{"formula": "monoclinic ZrO2", "sg": "P21/c", "case": "La on Zr's site next to Nb on Zr's site, charge -1, spin 1/2, about C1 symmetry, nucleus: O with 1 Zr at 2.02 Å, 1 Nb at 2.03 Å and 1 La at 2.41 Å, 2.03 Å from the atom with the most spin", "xc": "r²SCAN on HSE06 geometries", "remark": "in a test radical the isotropic part was over 25% off the all-electron value", "isotropic hyperfine parameter a for ¹⁷O [MHz]": 0.30, "A_dip(¹⁷O) (A∥ = A_iso + 2A_dip) [MHz]": -3.51}